DFT results

At the rSCAN level, tetragonal BaInSiF (space group P4/nmm, #129) (remark: doubtful: it includes the strain energy of another functional's geometry) shows an enthalpy of formation of -1.70 eV atom⁻¹.
At the LAK level, Ta5Ag3 (space group C2/m) (remark: doubtful: it includes the strain energy of another functional's geometry) shows an enthalpy of formation of 0.56 eV atom⁻¹.
According to r²SCAN, cubic Rb2AgRhCl6 (space group Fm-3m, #225) has an enthalpy of formation of -1.40 eV atom⁻¹.
According to r²SCAN, CuSiAsS (space group R3m) has an enthalpy of formation of -0.37 eV atom⁻¹.
According to GGA-PBEsol, monoclinic NiGe2 (space group C2/m, #12) has an enthalpy of formation of -0.19 eV atom⁻¹.
At the HSE level, triclinic RuCo3NiAg3 (space group P1, #1) (P1 site ordering, fraction of unlike pairs = 53%) (remark: doubtful: it includes the strain energy of another functional's geometry) shows an enthalpy of formation of 0.25 eV atom⁻¹.
At the mBEEF level, Ti3NiS6 (space group R-3) (remark: doubtful: it includes the strain energy of another functional's geometry) shows an enthalpy of formation of -1.24 eV atom⁻¹.
At the HSE06+D3(BJ) level, TeSe2 (space group Pa-3) shows an enthalpy of formation of 0.20 eV atom⁻¹.